Within DFT-r2SCAN, K2SeCl4I2 (I4/mmm) is found to have a cell volume per atom of 32.1 Å^3/atom.